Simulation summary

PBE predicts that CGeSi₂ (11-20) [No. 160] (3.4 Å film) has an ionization energy of 4.81 eV.

r²SCAN+D3(BJ)-ATM predicts that a sheet of MgSn3O4 [Cm] (1 layer) (remark: doubtful) has an ionization energy of 3.38 eV.

PBEsol predicts that rutile HfO₂ (001) (8.1 Å film) has an ionization energy of 5.27 eV.

PBE predicts that the (010) surface of InGaPAs [Cm] (10.3 Å film) has an ionization energy of 5.02 eV.